[DD-r²SCANH] Ca6ZrSe8 (space group Fm-3m), -2.25% biaxial strain in the (001) plane: calculated smallest valence-to-conduction band gap at the same k-point = 3.042 eV
[DD-RSH-CAM+SOC] RuSbTe (space group No. 14), with the lattice vectors of RuAsTe: calculated smallest valence-to-conduction band gap at the same k-point = 1.544 eV; vs experiment: unstrained RuSbTe (P21/c): band gap 0.5 eV
[HSEsol] ordered SrSe₀.₅Te₀.₅ (space group No. 129): calculated smallest valence-to-conduction band gap at the same k-point = 2.415 eV
[PBEsol+D3] quartz-type germanium dioxide, sheared by +2.25% between the [11̄00] and [112̄0] axes: calculated smallest valence-to-conduction band gap at the same k-point = 3.559 eV; vs experiment: unstrained GeO2 (hexagonal, quartz type, P3121): band gap 6.6 eV
[PBEsol] ordered Al₁.₅In₀.₅S₃ (space group No. 146), with the lattice vectors of Sc₃InS₆: calculated smallest valence-to-conduction band gap at the same k-point = 1.196 eV
[PBEsol] Sr2LuBiO6 (space group C2/m): calculated smallest valence-to-conduction band gap at the same k-point = 2.114 eV
[rVV10] Ga3AlAs4 (space group Amm2): calculated smallest valence-to-conduction band gap at the same k-point = 0.510 eV; vs experiment: Ga0.75Al0.25As (alloy, F-43m): band gap 1.81 eV (film, 300 K, direct, reflectivity)
[HSE06] Sc₂GaN₃ (space group No. 164), (0001)-plane biaxial strain: -0.5%: calculated smallest valence-to-conduction band gap at the same k-point = 3.139 eV
[HSE06] stannite Cu₂CdSiTe₄, uniaxial strain ε = -2% along [100]: calculated smallest valence-to-conduction band gap at the same k-point = 1.288 eV, E_strained − E_unstrained = 1.439 meV atom⁻¹, applied uniaxial stress (σ > 0 for tension) = -0.799 GPa
[B3PW91] double perovskite Ba2YSbO6 (space group Fm-3m): calculated smallest valence-to-conduction band gap at the same k-point = 5.902 eV
[PBEsol] Al4P3As (space group P-4m2), +2% biaxial strain in the (001) plane, other dimensions held: calculated smallest valence-to-conduction band gap at the same k-point = 1.356 eV
[evGW@r²SCAN] Na₂SrSiO₄ (space group No. 121): calculated smallest valence-to-conduction band gap at the same k-point = 7.939 eV
[HSE06] InGaAl2O6 (space group R-3), -0.5% uniaxial strain along [0001]: calculated smallest valence-to-conduction band gap at the same k-point = 5.255 eV
[rVV10] Sr₂Cu₂HfSe₅ (space group No. 12) (remark: doubtful: the gap is so narrow that the bands may be crossed or inverted): calculated smallest valence-to-conduction band gap at the same k-point = 0.266 eV
[HSE06] Zn₄SSe₂Te (space group No. 25), sheared by +3.6% between the [100] and [010] axes: calculated smallest valence-to-conduction band gap at the same k-point = 1.976 eV, E_strained − E_unstrained = 1.796 meV atom⁻¹, shear stress = 0.675 GPa
[r2SCAN] BaSrZnAs₂ (space group No. 36): calculated smallest valence-to-conduction band gap at the same k-point = 0.819 eV